{"compound": "As₃Ga₆N₂P", "space_group": "P1", "system": "N-site O (ON) (site 2 of 2), site fraction 1/4", "method": "DFT-LDA", "remark": "doubtful: it includes the strain energy of another functional's geometry", "ΔE_sub [eV]": -1.78}
{"compound": "CaCu₆O₈", "space_group": "Fm-3m", "system": "O-site Cl (ClO), site fraction 1/32", "method": "WC", "remark": "doubtful: it includes the strain energy of another functional's geometry", "ΔE_sub [eV]": 1.51}
{"compound": "Ga₇InP₈", "space_group": "Amm2", "system": "P-site Se (SeP) (site 3 of 4), site fraction 1/16", "method": "r2SCAN+D4", "ΔE_sub [eV]": 0.91}
{"compound": "Bi₂OS₂", "space_group": "Cmc2₁", "system": "Bi-site Pb (PbBi) (3-fold site), site fraction 1/12", "method": "MACE-MPA-0 (machine-learned potential)", "ΔE_sub [eV]": -0.25}
{"compound": "beta-MoB2", "space_group": "R-3m", "system": "Ni substituting for Mo, 1 in 8", "method": "r2SCAN meta-GGA", "ΔE_sub [eV]": 2.17}
{"compound": "chalcopyrite silver indium diselenide", "system": "Ag-site Ir (IrAg), site fraction 1/8", "method": "PET-OMat-S+D3(BJ) (machine-learned potential)", "ΔE_sub [eV]": 2.39}
{"compound": "NbO₄Sr₂", "space_group": "I4/mmm", "system": "Nb-site In (InNb), site fraction 1/5", "method": "AM05", "remark": "doubtful: it includes the strain energy of another functional's geometry", "ΔE_sub [eV]": 2.28}
{"compound": "MgNb₂O₈Zr", "space_group": "P2", "system": "Zr-site Lu (LuZr), site fraction 1/4", "method": "GGA-PBEsol", "ΔE_sub [eV]": 2.28}